Mg on Al's site next to a vacancy of Al in alpha-Al2O3 (R-3c) (in its lowest form at each charge) was studied in HSE06 (remark: the spin is unsure; the supercell may bias an open shell's anisotropy; not checked against measurements), where its change in formation energy at a hydrostatic volume change of -1.5% (charge -1, Fermi level at the valence band top) equals 150 meV, its change in formation energy at a hydrostatic volume change of +1.5% (charge -1, Fermi level at the valence band top) equals -165 meV, its change in formation energy at -2% biaxial strain in the (001) plane (charge -1, Fermi level at the valence band top) equals 274 meV, its change in formation energy at +2% biaxial strain in the (001) plane (charge -1, Fermi level at the valence band top) equals -658 meV, its change in formation energy at -1% strain under uniaxial stress along [100] in the most favourable orientation (charge -1, Fermi level at the valence band top) equals 9 meV and its change in formation energy at +1% strain under uniaxial stress along [100] in the most favourable orientation (charge -1, Fermi level at the valence band top) equals -135 meV.